With TASK on r2SCAN geometries, we obtain for F-43m CdTe containing 2.3×10²⁰ cm⁻³ of Na_Cd defects (1.56% of Cd sites) (periodic array of neutral dopants, at the undoped r2SCAN+rVV10 lattice, no spin-orbit coupling) (remark: the same calculation in HSE06 missed its lab check) a computed host band gap change from the same number of free holes alone (jellium countercharge, no dopant atoms) of 0.008 eV, an increase in the absorption threshold energy on adding the same number of holes to the undoped host in jellium of 0.169 eV, a hole optical effective mass (undoped host, same hole concentration, jellium background) of 0.605 mₑ and an unscreened plasma energy of the pristine host with as many holes and a uniform compensating background charge of 0.718 eV.

With LAK on r2SCAN geometries, we obtain for S-doped InAlP2 (P4̅m2), 6.25% S_P, 1.4×10²¹ cm⁻³ (ordered alloy, periodic array of neutral dopants, at the undoped r2SCAN lattice, no spin-orbit coupling) (remark: the same calculation in HSE06 missed its lab check) a computed energy gap change of the dopant-free host with an equal number of excess electrons in a homogeneous neutralizing background of 0.000 eV.

Calculations on InGaZnO4 (R3m) with Lu on 11.1% of the Zn sites (1.4×10²¹ cm⁻³) (crystal with Ga and Zn in separate layers, periodic array of neutral dopants, at the undoped r2SCAN lattice, no spin-orbit coupling) with DFT (r2SCAN) (remark: the same calculation in HSE06 missed its lab check) yield a computed energy gap change of the dopant-free host with an equal number of excess electrons in a homogeneous neutralizing background of -0.002 eV, an optical bandgap increase of the undoped host with as many excess electrons in a homogeneous neutralizing background of 1.355 eV, an electron optical mass in the jellium-doped pure host at equal carrier density of 0.465 mₑ and an unscreened free-carrier plasma energy of the undoped crystal with as many electrons and a uniform neutralising background of 2.01 eV.

Calculations on substitutionally Nb-doped MgZnO2 (Pmc21), Nb_Zn on 3.12% of the Zn sites, 6.6×10²⁰ cm⁻³ (ordered alloy, periodic array of neutral dopants, at the undoped r2SCAN lattice, no spin-orbit coupling) with LAK on r2SCAN geometries (remark: the same calculation in HSE06 missed its lab check) yield a computed energy gap change of the dopant-free host with an equal number of excess electrons in a homogeneous neutralizing background of -0.004 eV, an optical bandgap increase of the undoped host with as many excess electrons in a homogeneous neutralizing background of 0.742 eV, an electron optical mass in the jellium-doped pure host at equal carrier density of 0.440 mₑ and an unscreened free-carrier plasma energy of the undoped crystal with as many electrons and a uniform neutralising background of 1.44 eV.